F diffusion in the fcc Rh matrix, away from grain boundaries
functional: RPBE
remark: the same calculation in r2SCAN missed its lab check
F_Rh–V_Rh pair migration barrier: 1.81 eV
interstitial F migration barrier: 0.80 eV

Ti substituting for Al at the coincidence interface of Al-terminated θ-CuAl2(001) with O-terminated α-quartz SiO2(0001), one solute atom per 1.08 nm², matched at 3:5 surface cells, rotated by 15°, SiO2 strained by 3.5% and -0.4%
functional: DFT (PBEsol)
remark: the same calculation in r2SCAN missed its lab check; an idealized interface, with no sites tried inside the SiO2; the partner has distorted; the conductor would break within itself first; the fracture surfaces are metastable; the bare oxygen-rich face may have a lower form
effect of solute on work of separation, per solute atom, Rice-Wang (positive = cohesion-enhancing, negative = embrittling), CuAl2-side fracture surface carrying the solute: 0.17 eV

gas-phase ligand-exchange reaction ScBr3 + BCl3 → ScBr2Cl + BBrCl2
functional: PW6B95-D3(BJ)//ωB97X-D3(BJ)
remark: not checked against measurements
ΔrH(298 K): 12.8 kJ mol⁻¹

wurtzite GaN, Co_Ga, charge +1, spin 5/2, about C3v symmetry, nucleus: N with 1 Co at 1.90 Å and 3 Ga at 1.99 Å, 1.9 Å from the atom with the most spin
functional: r²SCAN on HSE06 geometries
¹⁴N NQCC: -0.16 MHz
net unpaired spin inside the atomic Voronoi polyhedron: 0.362 electrons

cubic In2O3, Os_In, In site, CN = 6 (O), d_avg = 2.18 Å, M = 2 μB (q = +3), 3 μB (q = +2), metastable at q = +3
functional: DD-r²SCAN
remark: the host itself traps this carrier about as well
(+3/+2) level relative to the valence band maximum: 0.56 eV
(+3/+2) level's depth below the conduction band minimum: 2.96 eV

interstitial O atom in the vicinity of the a-La2O3/a-SiO2 interface, layer: amorphous La2O3, distance from interface 1: 3.3 Å, bonded atoms: 3 La + 1 O (charge 0), 4 La (charge -2)
functional: DFT (r2SCAN)
remark: one site in one model; a metastable level in HSE06; the defect moves or rebonds away from this site; not converged with the cell's size; the same calculation in HSE06 missed its lab check
Fermi level above the amorphous La2O3 VBM at which charge states -1 and -2 have equal formation energy: 0.53 eV

second transition state in the aqueous oxidation of the Si-H bond of SiH3-H by H2O2 with NH3, 3 further explicit waters, etchant at 1 mol/L, its parts already together, multistep oxidation; at this point: H-O forms, Si-H breaks, O-O breaks and H transfer
functional: ωB97M-V/SMD//B3LYP-D4
Wiberg bond index of the Si–H bond to the leaving group: 0.56
charge of the central Si in Knizia's intrinsic atomic orbital scheme: 0.77 e
IAO charge on the leaving H: -0.20 e

theta-Al2O3, (Ga_Al–Mg_Al) defect complex, charge +1, spin 1, on the Al site with 4 O at a mean 1.77 Å and the Al site with 6 O at a mean 1.93 Å, about C1 symmetry, nucleus: Ga with 4 O at 1.81 to 1.85 Å, part of the defect, 4.24 Å from the atom with the most spin
functional: PBEsol on HSE06 geometries
⁶⁹Ga quadrupole coupling constant: 16.5 MHz
net unpaired spin inside the atomic Voronoi polyhedron: 0.000 electrons

tetragonal (P42/nmc) Hf0.75Zr0.25O2 with Ge on 6.25% of the cation sites, stress-free, one quasi-random Hf23Zr7Ge2O64 cell
functional: r²SCAN+rVV10
remark: the tetragonal cell is distorted, and is tetragonal only on average
volumetric mass density: 9.265 g/cm^3

amorphous Ta2O5 with 4.7 OH per nm², O atom (bonded to H and C; donating an H bond to O) of intact adsorbed acetic acid, coverage 0.79 per nm²
functional: PBEsol ΔSCF on r²SCAN+rVV10 geometries
remark: not checked against measurements; one small patch, and a learned potential made the glass; the surface is metastable, as it has a lower form; at best metastable, as a reacted form is lower
XPS chemical shift of O 1s vs. O bonded to H and C in the free AcOH molecule: -1.57 eV

α-cristobalite SiO2(101) surface with a single-silanol density of 4.9 nm⁻², reaction O-MoCl4* + MeOH → O-MoCl3(OMe)* + HCl (co-reactant's ligand exchange; following O-H* + MoCl5 → O-MoCl4* + HCl; the grafted Mo is bonded to one O of the surface), 1.63 nm² supercell
functional: HSE06-D3(BJ)//r²SCAN+rVV10
remark: r2SCAN+rVV10 missed its lab check on barriers; the path ends above the lowest product, and the step's own rise may be far lower; the saddle may be that of another motion
ΔE‡_overall, largest rise from any state to a subsequent one, desorption step included: 1.25 eV

Si4O5N2/Si(001), N vacancy (charge +1; 1.6 Å into the amorphous Si4O5N2 from the interface; nearest its centre are Si at 1.5 Å, Si at 1.6 Å and N at 2.5 Å) in a stack
functional: PBEsol on HSE06 geometries
remark: atoms' shifts narrowly missed their lab check; one small model of the interface
defect-induced initial-state N 1s CLS of a single atom at 2.9 Å from the centre of the defect: 0.26 eV
defect-induced chemical shift of the silicon 2p binding energy (initial state, one atom, lower-valued of 2 environments at 3.0 Å from the defect centre): 0.32 eV
defect-induced Si 2p core-level binding energy shift (initial-state approximation, single atom at 3.0 Å from the defect centre, higher-valued of 2 groups there): 1.19 eV
defect-induced initial-state N 1s CLS of a single atom at 3.0 Å from the centre of the defect: 0.27 eV
defect-induced chemical shift of the silicon 2p binding energy (initial state, one atom, lower-valued of 2 environments at 3.1 Å from the defect centre): 0.36 eV
defect-induced Si 2p core-level binding energy shift (initial-state approximation, single atom at 3.1 Å from the defect centre, higher-valued of 2 groups there): 0.46 eV

anatase (TiO2), Gd_Ti
functional: DFT (r2SCAN)
net atomic charge of Gd from Bader analysis, defect charge state +2: 2.21 e
net atomic charge of Gd from Bader analysis, defect charge state +1: 2.22 e

AlN(0001) with 3/4 ML of F (1 ML = one per top-layer Al atom), surface Al atom (bonded to 3 N, and to N of the adsorbate; 1.7 Å below the adsorbate-free surface's top heavy atom) beside intact adsorbed HNMe2, adsorbed at a surface density of 1.00 × 10¹⁴ per cm²
functional: r²SCAN ΔSCF on r²SCAN+rVV10 geometries
remark: its lab check passed, but had no case like this; the slab has an unscreened polarization field; the slab's own field lowers the top's lines by roughly 0.55 eV against the substrate's; a bond of the surface opens
Al 2p3/2 binding energy shift relative to the substrate peak: 0.10 eV
Al 2p3/2 core-level shift excluding final-state screening, relative to the same line of the substrate: -0.05 eV

a-In–Ga–Zn–O with cation ratio In:Ga:Zn = 1:4:1, O atom (bonded to 3 Ga; 3.76 Å from the defect) at an O vacancy holding two H (charge 0; as two H on metals; the missing O was bonded to 1 In, 1 Ga and 2 Zn; nearest metals Zn at 1.9 Å, Zn at 2.0 Å, In at 2.2 Å, Ga at 2.3 Å and Ga at 3.6 Å)
functional: DFT (r2SCAN)
remark: such values missed their lab check; a learned potential made the glass; includes a lasting rearrangement of the glass
C_Q (e²qQ/h) of ¹⁷O: 6.06 MHz
asymmetry parameter η of the electric field gradient tensor: 0.60

Si0.5Ge0.5(100)-(2×1), with one F on each dimer atom, etch step (*Ge)(*Si)(*SiF)GeF + F(g) → (*Ge)(*Si)GeF2 + *SiF• (F• breaking the Ge-Si dimer bond, from the Ge side), at a site where one Ge atom starts bonded to F at 1.74, Si at 2.40, Si at 2.47, Ge at 2.44 Å, 1.22 nm² cell
functional: HSE06-D3(BJ)//r²SCAN+rVV10
remark: not checked against measurements; one random arrangement of the alloy
reaction energy ΔEr from the isolated reactants to the product: -3.05 eV

monoclinic (P21/c) ZrO2 with Y on 6.25% of the cation sites and Mo on 3.12% of the cation sites, stress-free, one quasi-random Zr29Y2MoO64 cell
functional: HSE06 on r²SCAN+rVV10 geometries
remark: not checked against measurements
computed energy band gap (counting any defect levels): 3.1 eV

GaSb (#216), Sb knock-on, PKA coordinated by 4 Ga, 144-atom supercell, 0 K, recoil direction [1 0.08 0.09], 55° from the direction to a bonded neighbor, impact parameter 1.6 Å with the Ga atom 4.8 Å ahead, single trajectory, PKA energy 13.1 eV
functional: r²SCAN molecular dynamics
distance between the recoiling atom and its original site 866.12 fs into the recoil: 2.26 Å
distance between the recoiling atom and its original site 1293.57 fs into the recoil: 2.23 Å
distance between the recoiling atom and its original site 1938.57 fs into the recoil: 2.32 Å

Ge(100)-p(2×2) (clean, buckled dimers), C atom (bonded to H and 2 C) of intact adsorbed hexafluoroacetylacetone (enol), adsorbed at a surface density of 0.78 × 10¹⁴ per cm²
functional: PBEsol ΔSCF on r²SCAN+rVV10 geometries
remark: not checked against measurements
ΔBE(C 1s) vs. C bonded to H and 2 C in Hhfac(g): -2.50 eV

one Zn adatom at the triangular-microfaceted B step of the Pd(111) surface
functional: RPBE
remark: the same calculation in r2SCAN+rVV10 missed its lab check on metal adatoms; the slab's magnetism may be an artefact
atomic adsorption energy at the ascending step edge, relative to the free atom (negative if bound): -1.888 eV

CH4* → CH3* + H* on Ru(10-15) at a CH3 precoverage of 7.4 nm⁻², supercell area of 1.35 nm²
functional: rev-vdW-DF2
remark: not checked against measurements
reaction energy E_rxn, non-interacting separate adsorbates: 0.53 eV

amorphous Ga-Zn oxide (Ga:Zn = 2:1), O atom (bonded to 2 Ga; 1.63 Å from the defect) at interstitial H (charge -1; as a hydroxyl; nearest metals Zn at 2.3 Å, Ga at 2.4 Å, Ga at 2.5 Å, Zn at 2.6 Å and Ga at 3.3 Å)
functional: HSE06 on r²SCAN geometries
remark: such values missed their lab check; a learned potential made the glass; it may ionize in a larger cell; metals trap two of the electrons
C_Q (e²qQ/h) of ¹⁷O: -4.46 MHz

unmodified TiN (100) surface, ordered monolayer of the alcohol C4H10O (R-OH → RO* + ½ H2, R = butyl), molecular coverage 3.74 nm⁻², 1 per periodic cell
functional: optB88-vdW on rev-vdW-DF2 geometries
remark: not checked against measurements
energy of reaction per attached molecule starting from the unfunctionalised substrate and the gas (negative if downhill): -1.84 eV

chlorine substituting for oxygen in amorphous InGaZnO4 generated with a cooling rate of 3 K/ps, site-averaged
functional: HSE06 + transition-state theory with r²SCAN prefactors
remark: a learned potential made the glass; not checked against measurements; a lower hop is often missed; one hop doesn't show how mobile it is
log10 of the lowest-barrier hop rate per second, charge +1, Cl moving to another site, at 100 °C: -16.1
log10 of the lowest-barrier hop rate per second, charge +1, Cl moving to another site, at 250 °C: -7.7
log10 of the lowest-barrier hop rate per second, charge +1, Cl moving to another site, at 400 °C: -3.0

ordered Hf0.5Zr0.5O2 (#7), (Al_Zr–Ta_Hf) defect complex, ordered alloy, lowest-energy configuration for each charge state
functional: DFT (r2SCAN)
remark: its two charges lie on unlike sites or axes; not checked against measurements
(−1/−2) level relative to the valence band maximum: 4.37 eV
pressure coefficient of the (-1/-2) transition level relative to the valence band maximum: 41 meV/GPa
pressure dependence of the (-1/-2) level depth below EC, d(EC − ET)/dP: -28 meV/GPa

MoSi2(110) surface step C2H5(a) → C2H4(a) + H(a) (tetragonal phase, Mo/Si-terminated)
functional: r²SCAN+rVV10//rev-vdW-DF2
remark: not checked against measurements
reaction energy E_rxn, non-interacting separate adsorbates: -0.23 eV

diamond cubic Si (Fd-3m), Mn on Si's site, charge +1, 2 unpaired electrons, no free-carrier scattering, 1e20 defects/cm³, 300 K, relaxation-time approximation
functional: r²SCAN + T-matrix and Boltzmann transport
remark: this method missed its lab check on dopants that give free carriers; leaves out scattering by the defect's spin or reorientation
vibrational frequency below which modes carry 50% of the phonon heat flux: 1.5 THz
cutoff phonon mean free path for 50% accumulation of κ_lat: 1500 nm

an adlayer of NO on Al-terminated NiAl(100), 1.0 nm² cell
functional: rev-vdW-DF2
remark: the surface itself rearranges; at best metastable in rev-vdW-DF2
WF at 11.0 per nm²: 5.60 eV
average Bader charge per adsorbate at a coverage of 11.0 nm⁻²: -2.24 e

reaction Mo(CH2CHCH2)Cp(CO)2* → Mo(cyclo[CCHCHCHCH])(CH2CHCH2)(CO)2* + H* on Mo(321) precovered with 10.8 NH per nm², supercell area of 1.67 nm²
functional: harmonic transition-state theory on rev-vdW-DF2
remark: this method missed its lab check on clean surfaces' barriers; an adsorbed state may be short-lived; it may split as it lands; the barrier may be far too high, as the top wasn't joined to the reactant; no saddle, as the path falls straight to the products; may be too fast, as any rise to the separated fragments isn't counted
lg(k_fwd/s⁻¹) at 200 °C: 5.5
lg(k_fwd/s⁻¹) at 300 °C: 6.5
lg(k_fwd/s⁻¹) at 400 °C: 7.2

NH2/NH-terminated β-Si3N4(10-10) (4.5 NH2/nm², 4.5 NH/nm²), etch step (*N)3Si(NH2) + HCl(g) → (*N)3SiCl + NH3(g) (HCl replacing NH2), cell area 1.32 nm²
functional: r²SCAN+rVV10
remark: a proton is already shared or passed in the adsorbed state; the saddle covers only a later part of the step
zero-point energy correction to the barrier relative to the adsorbed reactant: 0.02 eV

adsorbate-free β-Ga2O3(010), C atom (bonded to 2 H, C and S) of intact adsorbed EtSH, adsorbed at a surface density of 0.73 × 10¹⁴ per cm²
functional: HSE06 ΔSCF on r²SCAN+rVV10 geometries
remark: its lab check passed, but had no case like this; the surface is metastable, as it has a lower form; at best metastable, as a reacted form is lower
C 1s BE (vs. E_vac of the adsorbate-free surface, one-point calibration to experiment): 291.79 eV

Mg/W co-doped rocksalt GaN with 6.25% Mg and 2.08% W on the cation sites, fully relaxed, single Ga44Mg3WN48 SQS
functional: HSE06 on r²SCAN+rVV10 geometries
remark: not checked against measurements
ΔEv relative to wurtzite (anion alignment): -0.04 eV
CBM offset from the wurtzite phase with alignment at the anions: -0.51 eV